[r2SCANh] rhombohedral RbCd₄P₃ (rubidium cadmium phosphide) in R-3m: total magnetic moment per atom = 0.00 μB per atom
[r2SCAN meta-GGA] tetragonal Fe-Co-Ga compound FeCo₅Ga₂ in I4/mmm: total magnetic moment per atom = 1.36 μB per atom
[r2SCAN+U] SrCaCrNbO6 in Pc: total magnetic moment per atom = 0.00 μB per atom
[r2SCAN+rVV10] trigonal Na₂Ge(OH)₆ (sodium hexahydroxogermanate(IV)) in P-3: total magnetic moment per atom = 0.00 μB per atom